Simulation summary

According to r²SCAN, Zn3N2 [P-3m1] (face: (0 1 1)) has a share of the equilibrium shape on {011} of 0.0 %.
At the RPBE level, the (001) facet of Nb2SnB3 [Immm] shows an adsorption energy of H by RPBE of 0.70 eV.
At the DD-r²SCANH level, Sc2Al2Si11C11O6 [P3m1] shows an excess of the least direct gap over the band gap by DD-r2SCANH of 0.39 eV.
At the B3LYP level, Rh15B16IO48 [P-1] shows a computed band gap of 2.16 eV.
According to r²SCAN, ordered BeSn0.5Si0.5As2 [I-4] has a volume of 20.6 Å³/atom.
According to the study of doping limits (r²SCAN+rVV10, against HSE06's band edges), α-SnO [P4/nmm] has a n-type doping limit below the conduction-band bottom of -0.64 eV and a p-type doping limit above the valence-band top of -0.62 eV.
According to r²SCAN, dilute-limit O incorporation in Sc3Ti3C4 [P-3m1] has a heat of solution of O on C's site of -7.72 eV, a heat of solution of O on C's site at saturation of -0.88 eV and a change of volume by one atom of O on C's site of -6.0 Å³.
According to r²SCAN, Fe2TiSi [F-43m] has a formation energy of -0.29 eV/atom.
According to r²SCAN+rVV10, Pd4SbTe6I [P3m1] has an exfoliation energy of 26.5 meV/Å² and an exfoliation energy without the dispersion term of 7.1 meV/Å².
At the HSE level, CaNdAlO4 [P4/nmm] (remark: without spin-orbit coupling) shows a least vertical distance from the electrons' band to the next, near its edge, in HSE06, up to 5 eV of 1.03 eV.
At the r²SCAN level, RbNbSe2 [P63/mmc] shows an electronic permittivity by r2SCAN of 11.67.
At the r²SCAN level, Na2La2Mn2AlO10 [I4/mmm] (remark: the magnetic order is undecided) shows a largest atomic moment of 2.25 μB, a magnetisation of 0.36 T, a size of the spin polarisation at Fermi level of 31 % and a lead of parallel spins over the best other order of 0.0 meV per magnetic atom.
At the HSE level, Na3CuSc2In2S8 [P2/m] shows a computed band gap of 2.23 eV.
According to r²SCAN, Nb36O37 [Cmmm] has a bulk modulus of 259 GPa.
According to r²SCAN+rVV10, ZnI2 [Fdd2] has a net magnetic moment of 0.00 μB/atom.
At the HSE level, GaAl7O12 [R-3] shows a computed band gap with spin-orbit coupling of 7.41 eV.
At the GGA-PBEsol level, YTi3TaN5 [Pmmn] shows a density of 7.57 g/cm³, an energy above competing phases of 98 meV/atom and a states at Fermi level of 0.32 per eV per atom.
At the r²SCAN level, ScZr2PS4 [R-3m] shows a density of 3.72 g/cm³, an energy above competing phases of 237 meV/atom, a cohesive energy of 5.42 eV/atom and a states at Fermi level of 0.53 per eV per atom.
Experimentally, La2PdO4 (I4/mmm) has a density of 7.177 g/cm³ (powder, X-ray). At the r²SCAN level, T′-La2PdO4 [I4/mmm] shows a density of 7.16 g/cm³, a cohesive energy of 6.15 eV/atom and a states at Fermi level of 0.388 per eV per atom.
At the HSE level, In11Ga12Ge2P23 [P3m1] shows a formation energy of -0.36 eV/atom.
At the HSE level, Pb3Ga4O6(AsO4)2 [P321] shows a computed band gap of 4.05 eV.
According to r²SCAN, CoNiGeAs [Pmn21] has a shear modulus of 77 GPa and a Young's modulus of 198 GPa.
At the r²SCAN level, CuGa3As2Se2 [P-4m2] shows a volume of 22.3 Å³/atom.
According to the study of a defect (r²SCAN, against HSE06's band edges), interstitial F (F(i)) in coesite (SiO2) has a defect's formation energy in mid-gap, under the growth that favours it of 1.41 eV and a mid-gap cost of interstitial F from its element of -1.17 eV.
At the GLLB-SC level, BaSr2AgCdS3F3 [P-4m2] shows a computed excess of the least direct gap over the band gap in GLLB-SC of 0.00 eV.
According to r²SCAN+rVV10, the (100) facet of Se2S [C2] has an ionization energy of 5.37 eV.
According to a learned potential, harmonic, on a structure that the potential relaxed and DFT didn't, Ba2PtO3 [Immm] has a lowest optical phonon at Γ (negative if imaginary) by a learned potential of -87 cm⁻¹, a highest phonon at Γ without the LO shift by a learned potential of 590 cm⁻¹, a lowest phonon among the waves that double the cell (negative if imaginary) by a learned potential of -82 cm⁻¹, a most imaginary phonon (negative, or 0 if there is none) by a learned potential of -87 cm⁻¹ and a top of the phonon spectrum by a learned potential of 788 cm⁻¹.
According to r²SCAN, KNbN2 [P3121] has a formation energy of -0.90 eV/atom.
At the r²SCAN level, BaSr2Nb6F20 [C2/c] shows a computed band gap of 1.55 eV.
According to r²SCAN, Mg2NbN3 [P21/c] has a shear modulus of 133 GPa and a Young's modulus of 315 GPa.
According to r²SCAN+rVV10, the (01-12) facet of ordered Ba0.8Ca0.2O [R-3m] (remark: about 1.4 eV more on a face of like energy) has a semilocal ionisation energy of 2.16 eV and a semilocal electron affinity of -0.80 eV.
At the r²SCAN level, CaYScO4 [Pnma] shows a density of 4.50 g/cm³, an energy above competing phases of 28 meV/atom and a cohesive energy of 6.74 eV/atom.